DFT results

formula; symmetry; system; expt.; theory; remark; result
indium aluminum oxide InAlO3; No. 194; -; -; DFT (r2SCAN); -; "ε∞ 3.63; frequency of the lowest Γ-point optical mode 96 cm-1; maximum zone-center phonon frequency with LO-TO splitting 783 cm-1; mean polar phonon frequency 348 cm-1"
RaMnO3; P63/mmc; -; -; hybrid DFT (HSE06); -; "maximum local magnetic moment 2.55 Bohr magnetons; Js 0.00 T; energy gain of the FM state over the most stable alternative spin configuration -114 meV per magnetic atom"
Nd4Zn12PbSnGe4; Pm; (12-2) surface; -; DFT (r2SCAN); -; surface energy γ 0.86 J m-2
ZrY4N3Cl4; No. 166; -; -; r2SCAN+D4; -; "spectral bandwidth of optical hyperbolicity 1.23 eV; CIELAB chroma C*ab 16; L* value 63; redness (a*) -6; b* 14; smallest eigenvalue of the plasma frequency tensor 0.05 eV"
NaNO; P21/c; -; NaNO (phase not stated): density = 2.47 g/cm³; r2SCAN+rVV10; -; "mass per unit volume 2.59 g/cm^3; E_hull (compound itself excluded from the hull) 61 meV/atom; atomization energy per atom 3.79 eV atom⁻¹"
Ni2PO4F; No. 9; -; -; DFT (r2SCAN); -; bulk modulus B0 137 GPa
Bi6SnPbLiNa; No. 160; -; -; r2SCAN+rVV10; -; magnetic moment 0.00 μB/atom
ordered CsTa0.4Nb0.6O2F2; No. 7; -; -; DFT (r2SCAN); -; "ε∞ 3.35; frequency of the lowest Γ-point optical mode 22 cm-1; maximum zone-center phonon frequency with LO-TO splitting 946 cm-1; mean polar phonon frequency 127 cm-1"
YAlSeS2; Pnma; -; -; evGW0; -; calculated electronic band gap 3.24 eV
ReWAgCaO8; No. 13; -; -; DFT (r2SCAN); -; "elastic shear modulus 23 GPa; elastic modulus 61 GPa"
CsAg2As; I41/amd; -; -; HSE06+D3; -; volume per atom 33.4 Å³/atom
VO5P; No. 5; temperature: 300; -; Boltzmann equation in r2SCAN; -; "isotropic average of the lattice thermal conductivity tensor at room temperature (Boltzmann transport, r2SCAN meta-GGA) 5.25 W/(m K); lowest principal lattice thermal conductivity at room temperature from the phonon Boltzmann equation with r2SCAN force constants 2.49 W/(m K); κph anisotropy ratio (max/min, 300 K, r2SCAN-BTE) 2.94; r2SCAN BTE mode-averaged phonon linewidth normalized by frequency at room temperature 1.65 %; coherence fraction κC/(κP + κC) at room temperature from r2SCAN BTE calculations 9.77 %"
NaScTi2O6; R3; -; -; DFT (r2SCAN); -; magnetic moment 0.00 μB/atom
Ba6CoSc2Ta3O18; P-6m2; -; -; r2SCAN+rVV10; -; calculated electronic band gap 1.78 eV
Pt-Ag compound PtAg; No. 187; (20-21) facet; -; DFT (r2SCAN); -; surface energy γ 1.42 J m-2
SrFeP2O7; P21/c; -; -; r2SCAN+U, with HSE06's ε∞; -; "maximum zone-center phonon frequency with LO-TO splitting 1205 cm-1; Pekar factor 1/ε∞ − 1/ε_0 0.234"
Ti-Pt compound Ti5Pt3; No. 193; (10-11) facet; -; DFT (r2SCAN); -; surface energy γ 2.11 J m-2
Ac2CuSbSe5; Pnma; -; -; r2SCAN+rVV10; -; "frequency of the lowest-lying optical mode 34 cm-1; maximum zone-center phonon frequency with LO-TO splitting 236 cm-1"
Li-Zn compound LiZn3; No. 164; -; -; DFT (r2SCAN); -; E_hull (compound itself excluded from the hull) 25 meV/atom
magnesium selenide MgSe2; No. 58; -; -; hybrid DFT (HSE06); -; calculated electronic band gap 2.01 eV
AlSiO2N; Cc; -; -; DFT (r2SCAN); -; "elastic shear modulus 66 GPa; elastic modulus 167 GPa"
barium nickel oxide Ba6Ni5O15; No. 155; temperature: 300, mass of: Ba, mass: 87.6; -; Boltzmann equation in r2SCAN+U, with Ba's mass set to 87.6; without scattering by spins; "κph along b (300 K, Peierls–Boltzmann equation, r²SCAN+U, mass substitution on one element) 2.09 W/(m K); c-axis lattice thermal conductivity at room temperature from the Boltzmann transport equation in r2SCAN+U with the atomic mass of one element modified 2.96 W/(m K)"
sodium strontium gold antimonide NaSrAu2Sb2; No. 164; -; -; DFT (r2SCAN); -; bulk modulus B0 38 GPa
Ag4CuI5; C2/m; -; -; r2SCAN+rVV10; -; enthalpy of formation -0.24 eV atom⁻¹
MgTeS3; No. 161; -; -; r2SCAN+rVV10; -; "maximum electromechanical coupling coefficient k_t² 26.6 %; maximum longitudinal piezoelectric strain coefficient 50.3 pC/N; largest e33 over all crystal orientations 2.33 C m⁻²; largest thin-film transverse piezoelectric coefficient e31,f 1.17 C m⁻²; highest longitudinal piezoelectric g constant 143.8 mV m/N; maximum energy harvesting figure of merit e31,f²/ε 4.2 GPa"
Ti2CdC; P63/mmc; -; -; DFT (PBEsol); -; "elastic shear modulus 63 GPa; elastic modulus 162 GPa"
AlRhRu3TiZrSi; No. 160; temperature: 300; -; Boltzmann equation in the hybrid HSE06; -; "direction-averaged lattice thermal conductivity κ_lat at room temperature from the HSE06 phonon BTE 18.30 W/(m K); smallest eigenvalue of κ_lat (HSE06, phonon BTE, T = 300 K) 18.07 W/(m K); max/min LTC anisotropy at room temperature (DFT-HSE06 + BTE) 1.04; average fractional linewidth Γ/ω at room temperature from the HSE06 phonon BTE 0.30 %; off-diagonal share of the lattice thermal conductivity at room temperature in an HSE06 BTE calculation 1.00 %"
SrAlSn; P63mc; -; -; DFT (LDA); -; "elastic shear modulus 31 GPa; elastic modulus 75 GPa"
iron ruthenium silicide FeRu3Si4; No. 146; -; -; hybrid DFT (HSE06); -; calculated electronic band gap 0.51 eV
ReWCaKO8; No. 88; -; -; DFT (r2SCAN); -; "mass per unit volume 5.35 g/cm^3; E_hull (compound itself excluded from the hull) 38 meV/atom; atomization energy per atom 5.86 eV atom⁻¹"
BiLiKCsO3; No. 11; -; -; DFT (r2SCAN); -; "mass per unit volume 4.86 g/cm^3; E_hull (compound itself excluded from the hull) 20 meV/atom; atomization energy per atom 3.57 eV atom⁻¹"
beryllium gallium thorium nitride BeGa2ThN4; No. 152; -; -; r2SCAN, of the electrons alone, at long wavelengths; -; "refractive index anisotropy (Δn) 0.111; refractive index n 2.635"